First-principles data

- Mn5Si [P-62m]: GGA-PBEsol D(E) averaged from about 0.4 eV below to about 0.4 eV above E$_F$ 1.104 states/eV per atom
- CuIn2 [Fm-3m]: GGA-PBEsol D(E) averaged from about 0.4 eV below to about 0.4 eV above E$_F$ 0.325 states/eV per atom